Calculated properties

1. Pb$_{2}$(C$_{2}$O$_{4}$)Cl$_{2}$ (C2/m), holes: r²SCAN + spin-orbit coupling absolute Seebeck coefficient S(T = 600 K) at doping level N = 1e+18 cm⁻³ 793 uV/K, absolute Seebeck coefficient S(T = 600 K) at doping level N = 1e+19 cm⁻³ 595 uV/K, absolute Seebeck coefficient S(T = 600 K) at doping level N = 1e+20 cm⁻³ 397 uV/K, absolute Seebeck coefficient S(T = 600 K) at doping level N = 1e+21 cm⁻³ 202 uV/K
2. ordered CaTe$_{0.8}$S$_{0.2}$ (Immm), conduction electrons: r²SCAN + spin-orbit coupling absolute Seebeck coefficient S(T = 600 K) at doping level N = 1e+18 cm⁻³ -578 uV/K, absolute Seebeck coefficient S(T = 600 K) at doping level N = 1e+19 cm⁻³ -381 uV/K, absolute Seebeck coefficient S(T = 600 K) at doping level N = 1e+20 cm⁻³ -192 uV/K, absolute Seebeck coefficient S(T = 600 K) at doping level N = 1e+21 cm⁻³ -63 uV/K
3. InGeO$_{3}$ (C2/c), holes: HSE06 + spin-orbit coupling absolute Seebeck coefficient S(T = 600 K) at doping level N = 1e+18 cm⁻³ 729 uV/K, absolute Seebeck coefficient S(T = 600 K) at doping level N = 1e+19 cm⁻³ 531 uV/K, absolute Seebeck coefficient S(T = 600 K) at doping level N = 1e+20 cm⁻³ 335 uV/K, absolute Seebeck coefficient S(T = 600 K) at doping level N = 1e+21 cm⁻³ 152 uV/K
4. 4H-germanium, holes: r²SCAN + spin-orbit coupling (remark: The undoped crystal's own electrons and holes change the coefficient by 10 μV/K or more up to 10¹⁸ per cm³ at 300 K, up to 10¹⁹ at 600 K and up to 10²⁰ at 900 K, and the second set's often at heavier doping and lower temperature too. Those values, of which some even have their sign reversed, hang on the gap, and on giving electrons and holes the same relaxation time. r2SCAN usually makes a gap too narrow. HSE06 gives these bands a gap of 0.53 eV) absolute Seebeck coefficient S(T = 600 K) at doping level N = 1e+18 cm⁻³ -115 uV/K, absolute Seebeck coefficient S(T = 600 K) at doping level N = 1e+19 cm⁻³ 208 uV/K, absolute Seebeck coefficient S(T = 600 K) at doping level N = 1e+20 cm⁻³ 129 uV/K
5. SrPtSi (P2$_{1}$3), holes: r²SCAN + spin-orbit coupling (remark: The undoped crystal's own electrons and holes change the coefficient by 10 μV/K or more up to 10²¹ per cm³ at 300 K, up to 10²¹ at 600 K and up to 10²¹ at 900 K, and the second set's often at heavier doping and lower temperature too. Those values hang on the overlap, and on giving electrons and holes the same relaxation time. HSE06 gives these bands no gap) absolute Seebeck coefficient S(T = 600 K) at doping level N = 1e+18 cm⁻³ 14 uV/K, absolute Seebeck coefficient S(T = 600 K) at doping level N = 1e+19 cm⁻³ 14 uV/K, absolute Seebeck coefficient S(T = 600 K) at doping level N = 1e+20 cm⁻³ 14 uV/K, absolute Seebeck coefficient S(T = 600 K) at doping level N = 1e+21 cm⁻³ 15 uV/K
6. CsHgBr$_{3}$ (P3$_{1}$21), conduction electrons: r²SCAN + spin-orbit coupling absolute Seebeck coefficient S(T = 600 K) at doping level N = 1e+18 cm⁻³ -498 uV/K, absolute Seebeck coefficient S(T = 600 K) at doping level N = 1e+19 cm⁻³ -302 uV/K, absolute Seebeck coefficient S(T = 600 K) at doping level N = 1e+20 cm⁻³ -129 uV/K
7. ordered Mg$_{0.5}$Hg$_{0.5}$S (P$\bar{4}$m2), holes: HSE06 + spin-orbit coupling absolute Seebeck coefficient S(T = 600 K) at doping level N = 1e+18 cm⁻³ 686 uV/K, absolute Seebeck coefficient S(T = 600 K) at doping level N = 1e+19 cm⁻³ 488 uV/K, absolute Seebeck coefficient S(T = 600 K) at doping level N = 1e+20 cm⁻³ 296 uV/K, absolute Seebeck coefficient S(T = 600 K) at doping level N = 1e+21 cm⁻³ 138 uV/K
8. TlCl$_{2}$ (I4$_{1}$/a), conduction electrons: r²SCAN + spin-orbit coupling absolute Seebeck coefficient S(T = 600 K) at doping level N = 1e+18 cm⁻³ -713 uV/K, absolute Seebeck coefficient S(T = 600 K) at doping level N = 1e+19 cm⁻³ -515 uV/K, absolute Seebeck coefficient S(T = 600 K) at doping level N = 1e+20 cm⁻³ -317 uV/K, absolute Seebeck coefficient S(T = 600 K) at doping level N = 1e+21 cm⁻³ -121 uV/K
9. ordered Ag$_{2}$Te$_{0.75}$Se$_{0.25}$ (P1), conduction electrons: r²SCAN + spin-orbit coupling (remark: The undoped crystal's own electrons and holes change the coefficient by 10 μV/K or more up to 10¹⁹ per cm³ at 600 K and up to 10¹⁹ at 900 K, and the second set's often at heavier doping and lower temperature too. Those values hang on the gap, and on giving electrons and holes the same relaxation time. r2SCAN usually makes a gap too narrow. HSE06 gives these bands a gap of 0.56 eV) absolute Seebeck coefficient S(T = 600 K) at doping level N = 1e+18 cm⁻³ -188 uV/K, absolute Seebeck coefficient S(T = 600 K) at doping level N = 1e+19 cm⁻³ -199 uV/K, absolute Seebeck coefficient S(T = 600 K) at doping level N = 1e+20 cm⁻³ -67 uV/K
10. BaAgSb (P6$_{3}$/mmc), holes: HSE06 + spin-orbit coupling absolute Seebeck coefficient S(T = 600 K) at doping level N = 1e+18 cm⁻³ 219 uV/K, absolute Seebeck coefficient S(T = 600 K) at doping level N = 1e+19 cm⁻³ 161 uV/K, absolute Seebeck coefficient S(T = 600 K) at doping level N = 1e+20 cm⁻³ 74 uV/K
11. TiGe2O6 (C2/c), holes: r²SCAN + spin-orbit coupling absolute Seebeck coefficient S(T = 600 K) at doping level N = 1e+18 cm⁻³ 767 uV/K, absolute Seebeck coefficient S(T = 600 K) at doping level N = 1e+19 cm⁻³ 569 uV/K, absolute Seebeck coefficient S(T = 600 K) at doping level N = 1e+20 cm⁻³ 371 uV/K, absolute Seebeck coefficient S(T = 600 K) at doping level N = 1e+21 cm⁻³ 179 uV/K
12. YPSe$_{2}$S$_{2}$ (P$\bar{1}$), conduction electrons: HSE06 + spin-orbit coupling absolute Seebeck coefficient S(T = 600 K) at doping level N = 1e+18 cm⁻³ -637 uV/K, absolute Seebeck coefficient S(T = 600 K) at doping level N = 1e+19 cm⁻³ -439 uV/K, absolute Seebeck coefficient S(T = 600 K) at doping level N = 1e+20 cm⁻³ -246 uV/K, absolute Seebeck coefficient S(T = 600 K) at doping level N = 1e+21 cm⁻³ -83 uV/K
13. SrBiGaO$_{4}$ (Cmcm), conduction electrons: r²SCAN + spin-orbit coupling absolute Seebeck coefficient S(T = 600 K) at doping level N = 1e+18 cm⁻³ -547 uV/K, absolute Seebeck coefficient S(T = 600 K) at doping level N = 1e+19 cm⁻³ -350 uV/K, absolute Seebeck coefficient S(T = 600 K) at doping level N = 1e+20 cm⁻³ -168 uV/K, absolute Seebeck coefficient S(T = 600 K) at doping level N = 1e+21 cm⁻³ -57 uV/K
14. KTbS2 (R-3m), electrons: HSE06 absolute Seebeck coefficient S(T = 600 K) at doping level N = 1e+18 cm⁻³ -622 uV/K, absolute Seebeck coefficient S(T = 600 K) at doping level N = 1e+19 cm⁻³ -425 uV/K, absolute Seebeck coefficient S(T = 600 K) at doping level N = 1e+20 cm⁻³ -233 uV/K, absolute Seebeck coefficient S(T = 600 K) at doping level N = 1e+21 cm⁻³ -82 uV/K
15. silica (C222$_{1}$), holes: HSE06 + spin-orbit coupling absolute Seebeck coefficient S(T = 600 K) at doping level N = 1e+18 cm⁻³ 771 uV/K, absolute Seebeck coefficient S(T = 600 K) at doping level N = 1e+19 cm⁻³ 572 uV/K, absolute Seebeck coefficient S(T = 600 K) at doping level N = 1e+20 cm⁻³ 375 uV/K, absolute Seebeck coefficient S(T = 600 K) at doping level N = 1e+21 cm⁻³ 184 uV/K
16. AgCu$_{2}$TaS$_{4}$ (P$\bar{4}$2m), conduction electrons: HSE06 + spin-orbit coupling absolute Seebeck coefficient S(T = 600 K) at doping level N = 1e+18 cm⁻³ -659 uV/K, absolute Seebeck coefficient S(T = 600 K) at doping level N = 1e+19 cm⁻³ -461 uV/K, absolute Seebeck coefficient S(T = 600 K) at doping level N = 1e+20 cm⁻³ -274 uV/K, absolute Seebeck coefficient S(T = 600 K) at doping level N = 1e+21 cm⁻³ -123 uV/K